DFT results

Task: estimate the PET-OMat-S (machine-learned potential) result for Be3CdS3Te (R3m, rhombohedral).
Answer: incompressibility 66 GPa

Q: What does PET-OMat-S (machine-learned potential) give for Al4NiCo5Nb2 (I4/mmm, tetragonal)?
A: The incompressibility is 180 GPa.